Relaxed structures from a DFT study of a Si dangling bond (backed by one Ge, one O and one Si) near the interface of HfO2/SiO2 on Si0.5Ge0.5(001) strained to Si

They can include metastable forms and reference structures, such as a clean host or a free molecule. Learned potentials proposed many of the starting structures, and made any amorphous part.

A reaction's end (Ge40H6Hf33NO130Si82, net moment 1 μB), relaxed in r2SCAN:
292
Lattice="10.8885 0 0 0 10.8885 0 1.0953 -0.3708 38.3968" pbc="T T T"
O 8.322 8.114 0.041
Si 9.47 9.263 0.146
Si 4.042 3.852 0.167
Si 4.044 9.428 0.233
Si 1.603 1.732 0.272
Si 1.98 7.047 0.251
Si 7.493 1.801 0.435
Si 9.125 3.608 0.439
Si 7.222 6.96 0.35
Si 0.211 8.1 1.445
Si 2.839 0.083 1.497
Si 5.652 2.742 1.547
Ge 5.612 8.218 1.535
Si 8.487 0.035 1.574
Si 3.036 5.479 1.582
Ge 0.082 2.789 1.677
Si 8.316 5.403 1.683
Si 4.259 1.373 2.912
Si 9.769 6.783 2.94
Ge 1.547 9.511 2.891
Ge 7.027 9.595 2.946
Ge 1.56 4.188 2.981
Ge 4.328 6.832 3.033
Ge 9.761 1.311 3.112
Ge 6.936 4.083 3.07
Si 5.589 0.015 4.342
Si 2.923 2.737 4.307
Si 8.394 8.162 4.298
Si 8.365 2.727 4.42
Si 0.176 5.481 4.409
Si 2.931 8.216 4.356
Ge 5.644 5.479 4.505
Ge 0.265 10.834 4.46
Ge 6.983 1.349 5.76
Ge 1.625 1.407 5.813
Ge 4.194 4.084 5.803
Si 9.727 4.091 5.793
Ge 1.578 6.838 5.757
Ge 7.076 6.874 5.834
Si 4.279 9.546 5.774
Ge 9.68 9.496 5.796
Si 2.966 0.012 7.193
Si 8.355 0.016 7.175
Ge 5.62 2.73 7.185
Si 11.058 2.727 7.19
Si 8.404 5.442 7.201
Si 2.906 5.496 7.197
Si 5.615 8.195 7.194
Ge 11.081 8.153 7.212
Ge 4.273 1.378 8.637
Si 9.693 1.363 8.565
Ge 1.557 4.111 8.573
Ge 7.002 4.109 8.599
Si 4.275 6.816 8.584
Ge 9.7 6.806 8.649
Ge 7.019 9.543 8.588
Ge 1.581 9.554 8.592
Si 10.997 -0.035 9.935
Ge 5.681 0.027 10.045
Si 8.339 2.692 9.964
Si 2.949 2.809 9.989
Si 5.595 5.448 9.983
Si 2.956 8.179 9.97
Si 8.359 8.199 10.026
Ge 11.086 5.441 10.055
Ge 1.552 1.343 11.201
Si 4.306 4.116 11.445
Ge 9.617 4.072 11.393
Ge 6.968 6.809 11.383
Ge 1.594 6.869 11.422
Ge 4.298 9.521 11.418
Si 9.672 9.559 11.431
Ge 7.04 1.395 11.513
Si 2.921 0.092 12.643
Ge 11.017 2.591 12.645
Si 2.986 5.519 12.797
Si 8.291 5.456 12.804
Si 11.043 8.214 12.785
Si 8.34 -0.064 12.914
Si 5.61 2.754 12.885
Ge 5.67 8.184 12.91
Ge 1.563 4.013 13.913
Ge 1.599 9.631 14.039
Si 9.643 6.869 14.132
Si 4.223 1.329 14.161
Ge 9.728 1.293 14.252
Ge 6.957 4.134 14.322
Ge 4.194 6.898 14.376
Ge 7.031 9.541 14.487
Si 10.84 5.171 15.119
Si 2.616 2.513 15.362
Si 0.522 0.211 15.515
Si 8.71 3 15.482
Si 3.258 8.834 15.52
Si 5.033 10.454 15.5
Si 5.82 5.778 15.653
Si 8.229 7.84 15.766
O 1.53 1.431 15.938
O 9.854 4.135 15.947
H 2.013 6.178 15.88
O 7.023 6.792 16.098
N 1.133 5.973 16.363
O 3.035 3.343 16.716
O 8.21 2.239 16.84
H 0.84 6.833 16.823
H 5.287 0.036 16.895
O 11.189 10.303 16.945
O 2.454 8.669 17
H 1.343 5.303 17.111
O 5.105 5.411 17.079
O 8.927 8.044 17.26
Si 1.276 9.39 17.876
O 6.516 3.571 18.25
Si 7.888 2.722 18.345
Si 2.63 3.331 18.281
O 10.085 5.897 18.326
O 1.114 4.002 18.412
Si 5.335 4.648 18.472
Si 9.777 7.489 18.526
O 11.234 8.209 18.5
O 2.683 1.846 18.87
O 9.264 3.456 18.851
O 3.857 4.155 18.972
Si 10.524 4.48 19.016
O 1.949 10.227 19.082
O 7.475 1.497 19.289
O 5.939 5.584 19.646
Si 2.08 0.745 19.88
O 9.017 7.734 19.957
O 0.592 1.302 20.243
O 6.692 10.075 20.316
Si 7.555 0.551 20.585
O 10.765 4.739 20.574
O 9.153 0.266 20.767
O 2.962 0.59 21.215
Si 6.411 5.195 21.151
Si 10.407 1.043 21.4
O 7.86 4.536 21.398
Si 9.223 7.997 21.556
Hf 6.025 8.809 21.653
O 5.316 4.157 21.785
O 6.419 6.67 21.848
O 10.408 8.95 21.891
O 7.101 1.218 21.976
O 3.285 5.76 21.996
O 10.049 2.425 22.242
Hf 9.736 4.467 22.184
O 4.173 8.235 22.202
O 9.345 6.587 22.407
O 7.891 8.586 22.387
O 2.88 3.146 22.508
Si 3.918 4.369 22.535
O 1.577 7.694 22.482
O 11.05 0.279 22.677
Si 3.043 7.188 22.701
O 5.414 10.287 22.91
Hf 3.178 1.039 23.135
O 11.32 4.82 23.481
Hf 0.717 9.232 23.453
O 2.605 9.956 23.618
Hf 7.612 6.652 23.674
Hf 6.606 0.857 23.87
O 4.933 1.968 23.92
O 1.611 1.814 24.064
O 6.501 5.021 24.149
O 3.865 4.609 24.189
Hf 10.459 1.537 24.308
O 8.435 1.987 24.338
O 8.889 4.871 24.278
O 3.378 7.216 24.375
O 5.909 7.63 24.37
Hf 1.871 3.83 24.511
Hf 4.463 9.203 24.462
O 11.493 7.829 24.989
Hf 10.46 6.036 25.074
O 8.765 7.46 25.123
O 10.663 10.595 25.069
O 6.247 10.156 25.224
Hf 7.527 3.612 25.346
Hf 5.07 5.932 25.317
O 3.741 0.341 25.381
O 11.027 3.078 25.593
O 1.411 5.484 25.801
O 6.61 1.678 25.879
Hf 4.572 2.203 26.061
O 2.745 3.009 26.23
O 5.615 4.017 26.255
Hf 2.186 7.32 26.345
O 3.745 8.778 26.362
O 6.732 6.273 26.65
O 3.79 6.03 26.838
O 9.82 5.996 26.944
O 8.627 9.772 26.856
Hf 6.841 -0.245 27.094
Hf 8.327 7.591 27.122
Hf 10.547 10.417 27.128
O 1.482 0.775 27.174
O 8.026 3.76 27.233
O 1.309 9.119 27.2
Hf 3.045 10.475 27.239
O 9.95 1.452 27.358
Hf 0.968 2.714 27.497
O 4.722 0.882 27.678
O 6.522 8.813 27.885
Hf 6.541 4.917 28.224
O 1.978 6.907 28.402
O 10.002 7.949 28.352
O 7.296 1.135 28.52
O 10.419 3.914 28.531
O 2.273 3.792 28.647
Hf 8.907 2.494 28.709
O 4.938 3.662 28.773
Hf 3.409 5.473 28.826
O 8.051 6.177 28.878
Hf 9.984 5.854 29.089
O 5.257 6.384 29.175
O 2.797 9.726 29.197
O 10.65 10.336 29.206
Hf 0.863 8.512 29.314
Hf 5.631 1.882 29.54
O 0.956 1.868 29.669
O 7.332 3.473 29.731
Hf 5.796 8.325 29.721
O 5.445 10.485 29.986
O 3.76 1.508 30.218
O 11.101 6.934 30.441
Hf 2.388 2.969 30.531
O 9.311 1.883 30.599
O 2.941 5.11 30.708
O 7.413 8.2 30.696
Hf 10.931 0.491 30.918
Hf 3.642 10.364 30.85
O 9.568 4.671 31.059
O 4.43 8.468 31.21
O 0.943 9.361 31.218
O 5.878 2.512 31.564
Hf 7.96 3.246 31.728
O 1.977 0.858 31.923
O 1.083 3.689 31.974
Si 10.605 4.504 32.28
Si 7.74 8.4 32.267
O 3.528 3.377 32.398
O 7.103 4.93 32.4
O 9.201 7.837 32.528
Hf 11.193 7.869 32.481
O 9.908 0.095 32.602
O 2.422 7.211 32.586
O 7.492 9.949 32.633
Si 4.86 2.602 32.844
Hf 2.542 5.183 32.792
O 7.829 1.701 32.945
O 11.263 5.812 32.949
O 3.239 9.836 33.017
O 6.527 7.589 33.081
Si 8.434 0.244 33.247
O 4.292 1.112 33.199
Si 2.777 0.475 33.314
O 4.751 5.942 33.265
Hf 4.083 7.95 33.29
O 9.781 3.579 33.37
Si 6.402 5.936 33.42
O 5.466 3.32 34.175
O 11.219 8.723 34.264
O 1.95 0.775 34.629
O 2.468 5.196 34.748
O 7.211 5.838 34.831
O 8.286 0.064 34.868
Si 10.005 3.429 35.039
O 3.443 7.611 35.14
O 11.53 2.874 35.376
O 3.508 2.54 35.64
O 8.802 2.51 35.565
O 9.672 4.915 35.563
O 9.283 7.466 35.566
Si 5.136 2.797 35.706
Si 10.78 8.138 35.7
O 6.214 1.562 35.83
Si 1.98 1.951 35.759
Si 8.519 6.053 35.789
Si 2.468 6.448 35.773
Si 7.828 1.24 35.88
O 11.847 6.973 36.045
O 10.846 9.213 36.944
O 5.472 3.793 36.953
O 1.893 1.25 37.214
O 2.891 5.879 37.233
O 7.918 5.952 37.291
O 8.164 0.782 37.378
H 5.745 9.607 37.386
H 10.69 3.65 37.498
O 4.021 7.937 38.204
O 3.951 2.368 38.389

A reaction's end (Ge40H6Hf33NO130Si82, net moment 1 μB), relaxed in r2SCAN:
292
Lattice="10.8885 0 0 0 10.8885 0 1.0953 -0.3708 38.3968" pbc="T T T"
O 2.84 2.74 -0.001
O 8.303 8.117 0.045
Si 9.455 9.262 0.137
Si 4.028 3.851 0.16
Si 1.963 7.043 0.239
Si 4.027 9.426 0.22
Si 1.589 1.73 0.265
Si 7.206 6.958 0.339
Si 7.479 1.798 0.424
Si 9.111 3.606 0.429
Si 0.194 8.096 1.432
Si 2.823 0.081 1.486
Si 5.638 2.738 1.536
Ge 5.592 8.213 1.522
Si 8.469 0.033 1.566
Si 3.019 5.478 1.573
Ge 0.064 2.784 1.669
Si 8.299 5.4 1.671
Si 4.243 1.37 2.9
Si 9.751 6.779 2.926
Ge 1.531 9.505 2.876
Ge 7.005 9.59 2.933
Ge 1.542 4.186 2.969
Ge 4.31 6.829 3.022
Ge 9.742 1.308 3.103
Ge 6.92 4.079 3.056
Si 5.571 0.013 4.332
Si 2.904 2.733 4.293
Si 2.912 8.212 4.344
Si 8.372 8.158 4.283
Si 8.346 2.724 4.409
Si 0.158 5.479 4.394
Ge 0.246 10.826 4.444
Ge 5.624 5.471 4.489
Ge 6.964 1.346 5.747
Ge 1.557 6.834 5.742
Ge 1.603 1.4 5.792
Ge 4.178 4.075 5.788
Si 9.71 4.089 5.776
Ge 7.056 6.864 5.812
Si 4.26 9.542 5.761
Ge 9.66 9.49 5.779
Si 2.94 0.01 7.177
Si 8.337 0.014 7.158
Ge 5.601 2.719 7.176
Si 11.045 2.724 7.17
Si 8.385 5.44 7.182
Si 2.885 5.49 7.175
Ge 11.061 8.149 7.196
Si 5.603 8.188 7.173
Si 9.682 1.357 8.546
Ge 4.252 1.364 8.626
Ge 1.545 4.099 8.553
Ge 6.987 4.102 8.58
Si 4.255 6.81 8.554
Ge 9.687 6.795 8.632
Ge 7.005 9.534 8.57
Ge 1.552 9.553 8.58
Si 10.99 -0.019 9.938
Si 2.93 8.17 9.948
Ge 5.659 0.002 10.035
Si 8.327 2.686 9.952
Si 2.93 2.798 9.981
Si 5.578 5.448 9.953
Ge 11.073 5.425 10.037
Si 8.351 8.2 10.009
Ge 1.529 1.357 11.222
Ge 6.934 6.819 11.341
Si 4.291 4.118 11.413
Ge 9.618 4.052 11.383
Ge 1.582 6.852 11.394
Ge 4.265 9.498 11.415
Si 9.677 9.548 11.422
Ge 7.021 1.377 11.485
Si 2.9 0.083 12.647
Ge 11.02 2.611 12.695
Si 8.272 5.474 12.739
Si 5.605 2.744 12.848
Si 2.966 5.507 12.775
Si 11.054 8.197 12.77
Si 8.316 -0.066 12.905
Ge 5.631 8.128 12.914
Ge 1.541 4.052 13.97
Ge 1.606 9.596 14.048
Si 4.232 1.318 14.143
Si 9.648 6.83 14.068
Ge 6.983 4.122 14.24
Ge 9.716 1.276 14.267
Ge 7.011 9.498 14.476
Ge 4.006 6.691 14.645
Si 10.88 5.26 15.227
Si 2.625 2.514 15.362
Si 0.529 0.191 15.519
Si 8.702 3.018 15.472
Si 5.047 10.446 15.507
Si 5.927 5.738 15.647
H 3.23 5.753 15.644
Si 3.259 8.809 15.559
Si 8.293 7.835 15.754
O 1.554 1.402 15.911
O 9.822 4.15 15.901
O 7.121 6.755 16.074
N 0.899 6.279 16.235
H 0.509 7.141 16.568
O 3.084 3.294 16.718
O 8.107 2.316 16.817
H 5.298 0.05 16.893
H 1.63 5.964 16.853
O 11.189 10.301 16.951
O 5.312 5.287 17.08
O 2.505 8.768 17.05
O 8.989 8.057 17.24
Si 1.284 9.421 17.914
Si 2.622 3.379 18.268
Si 7.909 2.694 18.374
O 1.109 4.012 18.375
O 10.022 5.915 18.427
O 6.49 3.458 18.492
Si 5.369 4.614 18.526
Si 9.799 7.512 18.552
O 11.243 8.257 18.563
O 9.291 3.441 18.823
O 2.697 1.906 18.903
O 3.841 4.228 18.95
Si 10.544 4.484 18.998
O 1.945 10.283 19.103
O 7.624 1.376 19.235
O 5.951 5.608 19.665
Si 2.086 0.801 19.894
O 9.012 7.808 19.968
O 0.591 1.34 20.256
O 6.725 10.047 20.326
Si 7.599 0.517 20.59
O 10.797 4.68 20.573
O 9.183 0.228 20.861
O 2.969 0.621 21.227
Si 6.432 5.19 21.161
Si 10.437 1.047 21.431
O 7.879 4.529 21.408
Si 9.23 8.014 21.57
Hf 6.044 8.792 21.66
O 5.329 4.155 21.789
O 7.094 1.231 21.945
O 6.438 6.662 21.869
O 10.414 8.956 21.94
O 3.301 5.762 22.008
Hf 9.764 4.472 22.176
O 4.19 8.234 22.221
O 10.067 2.422 22.281
O 9.355 6.586 22.394
O 7.901 8.585 22.417
O 2.883 3.155 22.522
Si 3.932 4.369 22.542
O 1.593 7.697 22.496
O 11.125 0.293 22.692
Si 3.058 7.188 22.714
O 5.44 10.281 22.908
Hf 3.179 1.045 23.145
O 11.338 4.833 23.49
Hf 0.741 9.237 23.472
O 2.634 9.957 23.63
Hf 7.634 6.647 23.682
Hf 6.618 0.866 23.849
O 4.941 1.967 23.915
O 1.631 1.827 24.1
O 3.886 4.607 24.198
O 6.517 5.016 24.158
Hf 10.478 1.546 24.32
O 8.446 1.982 24.341
O 8.906 4.876 24.29
O 3.395 7.213 24.388
O 5.928 7.627 24.382
Hf 1.888 3.842 24.52
Hf 4.486 9.204 24.464
O 11.511 7.83 25.006
Hf 10.478 6.036 25.085
O 8.787 7.462 25.13
O 10.675 10.597 25.074
O 6.264 10.165 25.217
Hf 7.545 3.611 25.349
Hf 5.087 5.933 25.323
O 3.756 0.35 25.393
O 11.034 3.094 25.602
O 1.428 5.488 25.817
O 6.619 1.682 25.874
Hf 4.585 2.209 26.057
O 2.759 3.02 26.244
O 5.633 4.021 26.268
Hf 2.206 7.326 26.351
O 3.762 8.786 26.367
O 6.748 6.279 26.657
O 3.809 6.034 26.847
O 8.643 9.773 26.858
O 9.831 5.996 26.954
Hf 6.86 -0.238 27.083
Hf 8.341 7.593 27.124
Hf 10.562 10.419 27.128
O 1.492 0.781 27.178
O 8.04 3.762 27.239
O 1.325 9.125 27.206
Hf 3.06 10.484 27.24
O 9.96 1.455 27.355
Hf 0.98 2.721 27.497
O 4.733 0.897 27.685
O 6.532 8.823 27.884
Hf 6.552 4.92 28.225
O 1.995 6.914 28.411
O 10.016 7.952 28.356
O 7.306 1.137 28.519
O 10.429 3.914 28.539
Hf 8.917 2.495 28.707
O 2.278 3.799 28.655
O 4.944 3.673 28.784
Hf 3.423 5.475 28.829
O 8.062 6.178 28.884
Hf 9.993 5.855 29.09
O 5.269 6.391 29.181
O 2.809 9.731 29.202
O 10.659 10.339 29.208
Hf 0.875 8.514 29.314
Hf 5.638 1.884 29.534
O 0.963 1.87 29.673
O 7.338 3.47 29.732
Hf 5.804 8.332 29.715
O 5.453 10.491 29.991
O 3.768 1.512 30.223
O 11.11 6.937 30.447
Hf 2.394 2.971 30.531
O 9.317 1.884 30.603
O 2.951 5.114 30.714
O 7.42 8.204 30.691
Hf 10.937 0.493 30.917
Hf 3.651 10.369 30.851
O 9.57 4.672 31.063
O 4.44 8.472 31.213
O 0.949 9.363 31.221
O 5.883 2.512 31.566
Hf 7.963 3.245 31.723
O 1.983 0.86 31.926
O 1.087 3.692 31.974
Si 10.608 4.505 32.281
Si 7.743 8.402 32.262
O 3.529 3.377 32.403
O 7.105 4.929 32.396
O 9.203 7.839 32.53
Hf 11.195 7.869 32.474
O 9.912 0.094 32.604
O 2.423 7.214 32.586
O 7.493 9.95 32.63
Si 4.863 2.602 32.841
Hf 2.544 5.185 32.786
O 7.833 1.703 32.95
O 11.264 5.813 32.953
O 3.246 9.838 33.023
O 6.53 7.59 33.076
Si 8.437 0.244 33.243
O 4.296 1.115 33.207
Si 2.782 0.475 33.315
O 4.753 5.943 33.263
Hf 4.087 7.951 33.283
O 9.786 3.578 33.371
Si 6.403 5.937 33.411
O 5.466 3.323 34.175
O 11.221 8.724 34.262
O 1.95 0.774 34.628
O 2.467 5.193 34.745
O 7.21 5.837 34.825
O 8.285 0.061 34.865
Si 10.004 3.428 35.036
O 3.446 7.61 35.14
O 11.528 2.874 35.379
O 3.506 2.539 35.645
O 8.803 2.508 35.569
O 9.67 4.912 35.566
O 9.283 7.463 35.566
Si 5.133 2.796 35.7
Si 10.781 8.136 35.692
O 6.212 1.563 35.83
Si 1.977 1.951 35.754
Si 8.517 6.051 35.78
Si 2.468 6.447 35.763
Si 7.825 1.238 35.87
O 11.85 6.976 36.05
O 10.836 9.212 36.94
O 5.464 3.79 36.952
O 1.883 1.247 37.209
O 2.887 5.872 37.226
O 7.909 5.951 37.282
O 8.156 0.774 37.371
H 5.728 9.604 37.374
H 10.682 3.649 37.492
O 3.999 7.938 38.201

A reaction's end (Ge40H6Hf33NO130Si82, net moment 1 μB), relaxed in r2SCAN:
292
Lattice="10.8885 0 0 0 10.8885 0 1.0953 -0.3708 38.3968" pbc="T T T"
O 2.859 2.719 0.001
O 8.325 8.096 0.053
Si 9.469 9.249 0.143
Si 4.041 3.837 0.164
Si 1.978 7.03 0.241
Si 4.047 9.411 0.228
Si 1.603 1.715 0.267
Si 7.221 6.943 0.348
Si 7.491 1.785 0.426
Si 9.126 3.592 0.435
Si 0.213 8.085 1.439
Si 2.841 0.065 1.493
Si 5.655 2.726 1.543
Ge 5.612 8.2 1.533
Si 8.483 0.019 1.569
Si 3.032 5.463 1.576
Ge 0.082 2.771 1.674
Si 8.317 5.385 1.68
Si 4.264 1.353 2.908
Si 9.773 6.763 2.935
Ge 1.553 9.487 2.887
Ge 7.027 9.575 2.943
Ge 1.563 4.167 2.977
Ge 4.329 6.811 3.027
Ge 9.763 1.29 3.106
Ge 6.941 4.061 3.066
Si 5.596 -0.003 4.342
Si 2.927 2.716 4.303
Si 8.396 8.142 4.294
Si 8.371 2.704 4.418
Si 0.183 5.462 4.405
Si 2.936 8.192 4.357
Ge 5.645 5.456 4.495
Ge 0.268 10.811 4.451
Ge 6.995 1.325 5.759
Ge 1.628 1.379 5.803
Ge 4.203 4.059 5.797
Si 9.738 4.067 5.787
Ge 1.589 6.808 5.759
Ge 7.079 6.846 5.822
Si 4.288 9.523 5.772
Ge 9.689 9.472 5.789
Si 2.969 -0.01 7.189
Si 8.368 -0.009 7.175
Ge 5.634 2.708 7.18
Si 11.075 2.703 7.186
Si 8.411 5.421 7.189
Si 2.917 5.464 7.203
Ge 11.092 8.13 7.205
Si 5.631 8.17 7.189
Si 9.717 1.334 8.565
Ge 4.29 1.351 8.626
Ge 1.574 4.07 8.582
Ge 7.018 4.083 8.591
Si 4.291 6.79 8.581
Ge 9.717 6.775 8.636
Ge 1.589 9.524 8.592
Ge 7.038 9.509 8.587
Si 11.027 -0.055 9.955
Ge 5.692 -0.005 10.037
Si 8.36 2.669 9.965
Si 2.971 2.762 10.006
Si 5.625 5.432 9.983
Ge 11.1 5.413 10.05
Si 2.962 8.148 9.979
Si 8.389 8.17 10.03
Ge 1.585 1.293 11.24
Ge 9.645 4.041 11.394
Si 4.332 4.099 11.432
Ge 1.594 6.837 11.423
Ge 7.008 6.777 11.382
Ge 4.318 9.491 11.415
Si 9.719 9.513 11.443
Ge 7.057 1.36 11.493
Si 2.924 0.003 12.717
Ge 11.069 2.585 12.663
Si 8.332 5.439 12.824
Si 2.99 5.487 12.794
Si 11.088 8.179 12.837
Si 8.368 -0.08 12.908
Si 5.649 2.726 12.866
Ge 5.7 8.146 12.9
Ge 1.566 4.02 13.948
Si 4.263 1.313 14.147
Ge 9.803 1.245 14.234
Si 9.709 6.798 14.177
Ge 1.717 9.461 14.155
Ge 7.01 4.077 14.306
Ge 4.202 6.885 14.329
Ge 7.051 9.508 14.467
Si 10.988 5.217 15.298
Si 2.645 2.496 15.356
Si 0.593 0.134 15.541
Si 8.789 2.965 15.51
Si 5.15 10.533 15.539
Si 5.836 5.737 15.623
Si 8.247 7.802 15.762
O 1.603 1.36 15.911
O 9.905 4.101 15.942
Si 3.686 8.669 16.016
O 7.054 6.731 16.058
N 1.232 6.021 16.283
H 2.112 5.57 16.484
O 3.042 3.317 16.711
O 8.242 2.209 16.847
H 5.545 0.217 16.861
O 5.11 5.363 17.033
H 1.02 6.71 16.985
H 4.672 8.042 16.965
O 11.139 10.345 16.996
O 2.426 8.805 17.095
O 8.897 8.044 17.264
Si 1.214 9.433 17.951
O 6.526 3.568 18.211
Si 7.898 2.723 18.343
Si 2.61 3.338 18.274
O 10.043 5.9 18.334
O 1.098 3.945 18.447
Si 5.334 4.631 18.447
Si 9.751 7.484 18.533
O 11.185 8.238 18.549
O 2.702 1.843 18.861
O 9.263 3.46 18.855
O 3.854 4.159 18.951
Si 10.535 4.487 18.995
O 1.844 10.265 19.179
O 7.453 1.516 19.296
O 5.939 5.573 19.619
Si 2.066 0.802 19.909
O 8.977 7.738 19.963
O 0.606 1.417 20.287
O 6.703 10.086 20.316
Si 7.563 0.564 20.585
O 10.749 4.763 20.564
O 9.169 0.306 20.742
Si 6.393 5.206 21.135
O 2.967 0.631 21.231
Si 10.401 1.091 21.406
O 7.841 4.556 21.405
Si 9.2 8.01 21.554
Hf 6.012 8.823 21.641
O 5.294 4.175 21.775
O 6.392 6.683 21.831
O 10.375 8.973 21.895
O 7.115 1.216 21.986
O 3.267 5.78 21.993
Hf 9.727 4.495 22.166
O 4.158 8.256 22.217
O 10.021 2.452 22.27
O 9.332 6.605 22.414
O 7.866 8.592 22.392
O 2.859 3.169 22.518
Si 3.9 4.39 22.532
O 1.559 7.719 22.474
O 11.036 0.304 22.675
Si 3.022 7.207 22.699
O 5.406 10.299 22.906
Hf 3.162 1.062 23.148
Hf 0.697 9.254 23.445
O 11.304 4.844 23.481
O 2.587 9.977 23.62
Hf 7.59 6.658 23.664
Hf 6.592 0.867 23.873
O 4.923 1.986 23.923
O 1.591 1.835 24.072
O 6.48 5.03 24.147
O 3.849 4.63 24.187
Hf 10.439 1.558 24.308
O 8.869 4.884 24.282
O 8.414 1.997 24.353
O 3.353 7.23 24.374
O 5.889 7.636 24.369
Hf 4.446 9.212 24.449
Hf 1.854 3.851 24.508
O 11.471 7.847 24.983
Hf 10.439 6.052 25.066
O 8.739 7.469 25.12
O 10.644 10.611 25.066
O 6.23 10.163 25.222
Hf 7.512 3.626 25.343
Hf 5.052 5.945 25.316
O 3.726 0.36 25.382
O 11.008 3.099 25.595
O 1.39 5.501 25.802
O 6.59 1.685 25.888
Hf 4.557 2.217 26.064
O 2.729 3.027 26.229
O 5.599 4.031 26.258
Hf 2.166 7.336 26.335
O 3.728 8.792 26.354
O 6.714 6.283 26.653
O 3.771 6.044 26.836
O 9.8 6.009 26.941
O 8.611 9.781 26.855
Hf 6.825 -0.235 27.09
Hf 8.308 7.599 27.116
Hf 10.531 10.429 27.119
O 1.466 0.788 27.172
O 8.009 3.768 27.235
O 1.29 9.131 27.197
Hf 3.029 10.487 27.232
O 9.936 1.464 27.355
Hf 0.952 2.728 27.487
O 4.704 0.891 27.683
O 6.506 8.82 27.884
Hf 6.522 4.923 28.221
O 1.958 6.918 28.4
O 9.983 7.957 28.354
O 7.282 1.139 28.523
O 10.402 3.923 28.531
O 2.255 3.804 28.646
Hf 8.89 2.503 28.704
O 4.921 3.664 28.772
Hf 3.387 5.487 28.818
O 8.033 6.181 28.879
Hf 9.966 5.863 29.082
O 5.237 6.391 29.174
O 2.782 9.732 29.192
O 10.634 10.346 29.202
Hf 0.845 8.521 29.307
Hf 5.616 1.886 29.535
O 0.944 1.876 29.671
O 7.314 3.477 29.732
Hf 5.783 8.33 29.717
O 5.428 10.486 29.986
O 3.747 1.511 30.223
O 11.083 6.943 30.442
Hf 2.378 2.977 30.524
O 9.296 1.889 30.598
O 2.928 5.119 30.706
O 7.398 8.202 30.696
Hf 3.624 10.365 30.844
Hf 10.918 0.499 30.911
O 9.552 4.673 31.064
O 4.416 8.47 31.21
O 0.933 9.367 31.215
O 5.867 2.511 31.566
Hf 7.946 3.248 31.722
O 1.964 0.861 31.926
O 1.073 3.694 31.971
Si 10.594 4.506 32.279
Si 7.727 8.406 32.264
O 3.518 3.384 32.396
O 7.093 4.932 32.403
O 9.188 7.846 32.532
Hf 11.18 7.872 32.47
O 9.897 0.097 32.599
O 2.409 7.216 32.586
O 7.476 9.955 32.628
Si 4.848 2.605 32.841
Hf 2.529 5.188 32.782
O 11.25 5.815 32.947
O 7.82 1.707 32.95
O 3.231 9.84 33.019
O 6.516 7.594 33.083
Si 8.423 0.247 33.24
O 4.279 1.12 33.208
Si 2.766 0.477 33.312
O 4.742 5.946 33.265
Hf 4.072 7.953 33.283
O 9.78 3.577 33.374
Si 6.391 5.94 33.418
O 5.455 3.321 34.176
O 11.212 8.718 34.264
O 1.941 0.773 34.631
O 2.457 5.192 34.742
O 7.201 5.839 34.832
O 8.278 0.06 34.863
Si 10 3.426 35.038
O 3.434 7.61 35.141
O 11.524 2.872 35.386
O 8.801 2.505 35.572
O 9.665 4.91 35.568
O 9.276 7.461 35.573
O 3.502 2.537 35.651
Si 5.129 2.793 35.702
Si 10.775 8.131 35.695
O 6.21 1.56 35.83
Si 1.974 1.947 35.759
Si 8.511 6.048 35.785
Si 2.461 6.444 35.764
Si 7.823 1.236 35.873
O 11.842 6.969 36.053
O 10.839 9.205 36.945
O 5.467 3.785 36.955
O 1.889 1.24 37.215
O 2.888 5.868 37.225
O 7.912 5.942 37.291
O 8.157 0.769 37.372
H 5.749 9.589 37.382
H 10.695 3.64 37.499
O 4.024 7.919 38.206
